polar Pca2_1 HfO2(001) slab between the Ti faces of two TiN(111) electrodes shorted together, 8 cation planes thick, rock-salt TiN strained to fit the film, abrupt single-domain model, polarization counted from cubic fluorite, with 1/2 O added and 1/2 H added for each outermost cation at its top interface, polarized toward the top interface, at the interface that the polarization points toward by r2SCAN+rVV10 (remark: not checked against measurements) => areal density of contacts from the film's Hf to the electrode's Ti 29.3 per nm², shortest length of contacts from the film's Hf to the electrode's Ti 2.82 Å, mean length of contacts from the film's Hf to the electrode's Ti 3.42 Å
the reaction Cu(hfac)(vtms)* → Cu(CF3C(O)CC(CF3)O)(vtms)* + H* on Al-terminated θ-CuAl2(001) precovered with 21.9 Cu per nm², 1.83 nm² cell, hfac: hexafluoroacetylacetonate, vtms: vinyltrimethylsilane, SiC5H12 by harmonic transition-state theory on rev-vdW-DF2 (remark: this method missed its lab check on clean surfaces' barriers; the surface itself rearranges; counts from the reactant's rearranged layer; the top may be too high, as its layer is in a higher form than the reactant's; the layer is metastable; may be too fast, as any rise to the separated fragments isn't counted) => log10 of the reaction probability per collision from the gas (300 °C) -0.7
initially bare MgO(100), then modified (O replaced by 2 F: 5.7 per nm²), recoil ejection of F from the surface, kick along the outward normal to the F atom, which has 3 F-Mg bonds to the surface and is outermost, 1.41 nm² cell at 0 K by r2SCAN (remark: not checked against measurements) => frozen-atom removal energy (to take neutral F far away with every atom frozen) 7.66 eV
Si, antimony–arsenic complex (Sb_Si–As_Si), net spin 0 μB at charge +2 and 1 μB at charge +1 by HSE06 (remark: the pair isn't bound at some charges; such values missed their lab check) => relaxation energy (charge +2, from the geometry of charge +1) 0.09 eV, Huang Rhys factor (charge +2, from the geometry of charge +1) 3.7, effective phonon energy (charge +2, along the +2/+1 configuration coordinate) 24 meV, relaxation energy (charge +1, from the geometry of charge +2) 0.05 eV, Huang Rhys factor (charge +1, from the geometry of charge +2) 2.7, effective phonon energy (charge +1, along the +2/+1 configuration coordinate) 18 meV
cubic Y2O3, hydrogen–zirconium complex (H_i–Zr_Y), charge -1, C1 symmetry, local vibrational mode: the 3rd highest of 3 by r2SCAN => share of the mode's kinetic energy (on the defect's H) 0.94, angle of the motion from a ⟨111⟩ direction (for the defect's H) 2 degrees
bare β-Si3N4(0001), C atom (in C2F2; bonded to F and C, and to N of the surface) of reacted hexafluorobutadiene (split into C2F3 (on N and Si), C2F2 (on N and Si) and F (on Si)), coverage 0.67 per nm² by PBEsol ΔSCF on r2SCAN+rVV10 geometries (remark: its lab check passed, but had no case like this; the surface is metastable, as it has a lower form; other products may be lower) => core-level C 1s binding energy (from the vacuum level of the adsorbate-free surface, calibrated to one measured line) 293.15 eV
monoclinic ZrO2, tantalum–gallium complex (Ta_Zr–Ga_Zr), charge +1, spin 1/2, about C1 symmetry, nucleus: Zr with 7 O at 2.04 to 2.27 Å, 2.27 Å from the atom with the most spin by HSE06 (remark: a lower, rearranged state exists; the isotropic part lacks core polarization) => axial ⁹¹Zr hyperfine coupling b (A∥ = a + 2b) 0.62 MHz
TiN(100) surface without adsorbates, one impact of a neutral 5 eV F atom, incident along the normal, on a line that passes 1.08 Å from N at the top and 1.12 Å from Ti 0.2 Å below the top, slab at 0 K, depths below the host's highest atom, negative above it by r2SCAN molecular dynamics (remark: one trajectory, not a mean) => distance from the projectile to its nearest atom (at 50.8 fs) 1.96 Å, distance from the projectile to its nearest atom (at 62 fs) 2.01 Å, distance from the projectile to its nearest atom (at 86.3 fs) 2.20 Å, distance from the projectile to its nearest atom (at 122.5 fs) 2.09 Å, distance from the projectile to its nearest atom (at 228.9 fs) 1.74 Å, distance from the projectile to its nearest atom (at 304.7 fs) 1.77 Å